At the HSE06 + SOC level, Zn0.875Cd0.125Se/Hg0.125Zn0.625Mg0.25Se on Zn0.875Cd0.125Se(001) shows a conduction band offset ΔE_c (positive if lower in Zn0.875Cd0.125Se) of -0.178 eV, a valence band offset ΔE_v (positive if lower in Hg0.125Zn0.625Mg0.25Se) of 0.0687 eV, a computed energy gap of Zn0.875Cd0.125Se of 2.14 eV and a computed energy gap of Hg0.125Zn0.625Mg0.25Se of 2.03 eV.
At the HSE06 + SOC level, the interface of In0.0625Al0.9375N with Al0.5Ga0.5N, strained to GaN (0001) shows a conduction band offset ΔE_c (positive if lower in In0.0625Al0.9375N) of -0.390 eV, a computed energy gap of In0.0625Al0.9375N of 4.72 eV and a computed energy gap of Al0.5Ga0.5N of 4.12 eV.
According to HSE06 + SOC, GaN/Al0.375Ga0.625N on ZnO(10−10) has a conduction band offset ΔE_c (positive if lower in GaN) of 0.353 eV, a computed energy gap of GaN of 3.05 eV and a computed energy gap of Al0.375Ga0.625N of 3.63 eV.
At the HSE06 + SOC level, the interface of GaAs0.9375Sb0.0625 with GaAs0.3125P0.6875, strained to AlAs (001) shows a conduction band offset ΔE_c (positive if lower in GaAs0.9375Sb0.0625) of 0.236 eV, a valence band offset ΔE_v (positive if lower in GaAs0.3125P0.6875) of 0.264 eV, a computed energy gap of GaAs0.9375Sb0.0625 of 1.12 eV and a computed energy gap of GaAs0.3125P0.6875 of 1.62 eV.
According to a dielectric-dependent hybrid + SOC, the interface of β-Ga2O3 with β-Al0.25In0.25Ga1.5O3, strained to β-Ga2O3 (010) has a conduction band offset ΔE_c (positive if lower in β-Ga2O3) of 0.00390 eV, a computed energy gap of β-Ga2O3 of 5.04 eV and a computed energy gap of β-Al0.25In0.25Ga1.5O3 of 5.02 eV.
According to HSE06 + SOC, the interface of In0.25Al0.1875Ga0.5625As with Al0.4375Ga0.5625As0.9375Sb0.0625, strained to GaAs (001) has a conduction band offset ΔE_c (positive if lower in In0.25Al0.1875Ga0.5625As) of 0.389 eV, a valence band offset ΔE_v (positive if lower in Al0.4375Ga0.5625As0.9375Sb0.0625) of 0.112 eV, a computed energy gap of In0.25Al0.1875Ga0.5625As of 1.26 eV and a computed energy gap of Al0.4375Ga0.5625As0.9375Sb0.0625 of 1.77 eV.
At the HSE06 + SOC level, AlP0.375Sb0.625/Al0.6875Ga0.3125P0.25Sb0.75 on InP(001) shows a conduction band offset ΔE_c (positive if lower in AlP0.375Sb0.625) of 0.202 eV, a valence band offset ΔE_v (positive if lower in Al0.6875Ga0.3125P0.25Sb0.75) of -0.313 eV, a computed energy gap of AlP0.375Sb0.625 of 1.38 eV and a computed energy gap of Al0.6875Ga0.3125P0.25Sb0.75 of 1.27 eV.
At the HSE06 + SOC level, In0.5625Al0.4375As0.5P0.5/In0.9375Ga0.0625P on InP(110) shows a conduction band offset ΔE_c (positive if lower in In0.5625Al0.4375As0.5P0.5) of -0.304 eV, a valence band offset ΔE_v (positive if lower in In0.9375Ga0.0625P) of 0.101 eV, a computed energy gap of In0.5625Al0.4375As0.5P0.5 of 1.55 eV and a computed energy gap of In0.9375Ga0.0625P of 1.35 eV.
According to a dielectric-dependent hybrid + SOC, the interface of β-Al0.5Ga1.5O3 with β-Al1.25Ga0.75O3, strained to β-AlGaO3 (010) has a conduction band offset ΔE_c (positive if lower in β-Al0.5Ga1.5O3) of 0.858 eV, a computed energy gap of β-Al0.5Ga1.5O3 of 5.67 eV and a computed energy gap of β-Al1.25Ga0.75O3 of 6.67 eV.
According to HSE06 + SOC, Si0.8125Ge0.1875/Ge on Si0.8125Ge0.1875(001) has a conduction band offset ΔE_c (positive if lower in Si0.8125Ge0.1875) of 0.365 eV, a valence band offset ΔE_v (positive if lower in Ge) of -0.852 eV, a computed energy gap of Si0.8125Ge0.1875 of 1.04 eV and a computed energy gap of Ge of 0.553 eV.
At the HSE06 + SOC level, the interface of In0.1875Al0.1875Ga0.625As0.5Sb0.5 with In0.5Al0.5As, strained to InP (001) shows a conduction band offset ΔE_c (positive if lower in In0.1875Al0.1875Ga0.625As0.5Sb0.5) of -0.0886 eV, a valence band offset ΔE_v (positive if lower in In0.5Al0.5As) of 0.656 eV, a computed energy gap of In0.1875Al0.1875Ga0.625As0.5Sb0.5 of 0.862 eV and a computed energy gap of In0.5Al0.5As of 1.43 eV.
According to HSE06 + SOC, the interface of Si0.46875Ge0.53125 with Si0.40625Ge0.59375, strained to Si0.25Ge0.75 (001) has a conduction band offset ΔE_c (positive if lower in Si0.46875Ge0.53125) of 0.0619 eV, a valence band offset ΔE_v (positive if lower in Si0.40625Ge0.59375) of -0.0388 eV, a computed energy gap of Si0.46875Ge0.53125 of 0.836 eV and a computed energy gap of Si0.40625Ge0.59375 of 0.860 eV.